According to PBEsol, tantalum tungsten niobium carbide (TaWNbC3) (#156) has a formation energy per atom of -0.38 eV per atom.
According to OFR2, CoNi5Ti intermetallic (#107) has a mean density of states in a window of roughly ±0.2 eV centred on E_F of 1.360 states/eV per atom, a spin polarization P close to the Fermi level of -54.02 % and a largest single-site spin moment (m_max) of 1.776 μB.
At the PBEsol level, zirconium indium nitride (Zr6In2N) (#123) (under uniaxial strain of -1% in the [110] direction) shows a mean density of states in a window of roughly ±0.2 eV centred on E_F of 0.988 states/eV per atom, an E_strained − E_unstrained of 0.789 meV/atom and a uniaxial tensile stress (negative in compression) of -1.172 GPa.
At the HSE06 level, SnSi4 (Imm2) shows a calculated energy gap of 0.60 eV.